First-principles data

- orthorhombic Ru1 Si1 Ti1 in Pnma, Ge incorporated on the Si sublattice (Ge_Si), 1 in 8: DFT-r2SCAN substitutional energy 0.67 eV
- trigonal Ba5 O14 V5 in P-3m1, Cr incorporated on the vanadium sublattice (Cr_V) (site 2 of 3), 1 in 5: DFT-PBEsol (remark: doubtful) substitutional energy 1.04 eV
- A15 V3Pd in Pm-3n, Ir incorporated on the vanadium sublattice (Ir_V), 1 in 24: r²SCAN+SOC (remark: doubtful: it includes the strain energy of another functional's geometry) substitutional energy -0.86 eV
- tetragonal Fe4 Si3 Ti1 in P4/mmm, P incorporated on the Si sublattice (P_Si) (site 1 of 3), 1 in 12: r²SCAN+rVV10 substitutional energy 1.14 eV
- triclinic Ga2 S1 Se3 Zn1 in P1, Li incorporated on the Zn sublattice (Li_Zn), 1 in 5: DFT-r2SCAN substitutional energy 0.37 eV
- rhombohedral C3 Ga2 Ta5 in R-3m, Li incorporated on the Ga sublattice (Li_Ga), 1 in 8: r²SCAN+SOC (remark: doubtful) substitutional energy 1.22 eV
- orthorhombic Bi1 Cu4 Sn3 in Pmm2, Sb incorporated on the Bi sublattice (Sb_Bi), 1 in 4: MACE-MPA-0 (machine-learned potential) substitutional energy -0.28 eV
- orthorhombic MgB7 (magnesium heptaboride) in Imma, Y incorporated on the Mg sublattice (Y_Mg) (12-fold site), 1 in 4: DFT-HSE06 (remark: doubtful: it includes the strain energy of another functional's geometry) substitutional energy 1.17 eV
- monoclinic Al5 Cd1 Ga5 O16 in Cm, Zn incorporated on the Ga sublattice (Zn_Ga) (site 3 of 4), 1 in 5: DFT-HSE06 (remark: doubtful: it includes the strain energy of another functional's geometry) substitutional energy 3.53 eV
- tetragonal FeGe2 (iron digermanide) in I4/mcm, Ni incorporated on the Fe sublattice (Ni_Fe), 1 in 8: DFT-HSE06 (remark: doubtful) substitutional energy -0.17 eV
- geikielite (magnesium titanate), Ag incorporated on the Mg sublattice (Ag_Mg), 1 in 8: r²SCAN+D3(BJ) substitutional energy 7.04 eV
- tetragonal C2 Ge3 Si3 Sn2 in I-4m2, Ga incorporated on the Si sublattice (Ga_Si) (next to 4 C), 1 in 15: r²SCAN+SOC (remark: doubtful: it includes the strain energy of another functional's geometry) substitutional energy -0.98 eV
- trigonal Ag1 Pd2 S3 in P-3m1, Te incorporated on the S sublattice (Te_S), 1 in 18: rev-vdW-DF2 (remark: doubtful: it includes the strain energy of another functional's geometry) substitutional energy 0.45 eV
- tetragonal Co1 N1 Pd1 Sr2 in P4/mmm, Ba incorporated on the Sr sublattice (Ba_Sr), 1 in 12: DFT-HSE06 substitutional energy 0.25 eV
- cubic perovskite SrFeO3 in Pm-3m, K substituting for Sr, 1 in 8: r²SCAN+rVV10 substitutional energy 4.38 eV
- cubic In1 Pd1 in Pm-3m, Hf incorporated on the In sublattice (Hf_In), 1 in 16: DFT-r2SCAN substitutional energy -0.51 eV
- trigonal Mo1 S1 Se1 in P3m1, Bi incorporated on the Se sublattice (Bi_Se) (site 3 of 3), 1 in 12: HSE06+D3(BJ) (remark: doubtful: it includes the strain energy of another functional's geometry) substitutional energy 2.38 eV
- trigonal Pb4 Se5 Sn2 Te1 in P3m1, Sb incorporated on the Pb sublattice (Sb_Pb) (site 1 of 4), 1 in 12: DFT-PBEsol substitutional energy 1.04 eV
- Mg3CdZn2S6 in Cm, Al substituting for Mg (site 1 of 3), 1 in 9: PET-OMat-S (machine-learned potential) substitutional energy 1.09 eV
- trigonal Mo3 Re1 S4 Se4 in P3m1, I incorporated on the Se sublattice (I_Se) (site 3 of 4), 1 in 12: DFT (LDA) (remark: doubtful: it includes the strain energy of another functional's geometry) substitutional energy 1.30 eV
- L11 PtCu in R-3m, Ge incorporated on the Pt sublattice (Ge_Pt), 1 in 16: r²SCAN+SOC (remark: doubtful: it includes the strain energy of another functional's geometry) substitutional energy 0.50 eV
- triclinic La1 O9 Sc3 Y2 in P1, Ca incorporated on the Y sublattice (Ca_Y) (site 1 of 2), 1 in 4: DFT-r2SCAN substitutional energy 3.80 eV
- monoclinic As2 Bi1 La4 in P2_1/m, Al incorporated on the As sublattice (Al_As), 1 in 8: DFT-r2SCAN substitutional energy 3.59 eV
- tetragonal Cu2 Hg1 Sn1 Te4 in I-42m, Ni incorporated on the Hg sublattice (Ni_Hg), 1 in 4: r²SCAN+rVV10 (remark: doubtful) substitutional energy 0.39 eV